Simulation summary

When Cd₄SnSe₅ [I4/mmm] is calculated with r²SCAN+D3(BJ), the computed band gap is 0.00 eV.